Computed values

At the PBE+U level, Sr₂MnVO₆ (space group C2/m) shows a unit cell dimension a of 9.471 Å, a unit-cell parameter b of 5.595 Å, a lattice parameter c of 5.632 Å and a lattice parameter β (conventional cell) of 126.1 degrees. According to DFT (PBE), ordered Sn₀.₂₅Ge₀.₇₅O₂ (space group Cmmm) (-4.5% axial strain along [001] at fixed cross-section) has an electron band mass of 0.24 m₀. According to PBEsol+D3(BJ), cubic cadmium(II) sulfide (space group F4̄3m) has a computed bandgap energy of 1.02 eV. As measured, it has a band gap of 2.53 eV (zincblende). According to r2SCAN meta-GGA, NbWTiVO₈ (space group Cm) has a density of states within about 0.4 eV of the Fermi energy of 0.312 states/eV per atom, a degree of spin polarisation around E_F of 24.71 % and a highest spin magnetic moment among all atomic sites of 1.367 μB. At the DFT-LDA level, ZrWGe (space group Ima2) shows a cell volume per atom of 16.8 Å³ per atom. According to DFT (PBEsol), LaYH6O6 (space group P-6) (+1.2% biaxial strain in the (0001) plane) has a cell volume per atom of 9.3 Å³ per atom. At the r²SCAN+rVV10 level, TiPtSi (space group Pnma) (under biaxial strain of +2% in the (010) plane) shows a strain energy of 11.59 meV atom⁻¹ and an avg. in-plane stress (+ = tension) of 6.160 GPa. At the PW91 level, YPb₂TaO₆ (space group Amm2) (uniaxial strain ∥ [010]: +1.5%) shows a reciprocal of the direction-averaged inverse hole effective mass of 0.737 m₀, a strain energy of 1.238 meV atom⁻¹ and an applied uniaxial stress (σ > 0 for tension) of 1.653 GPa.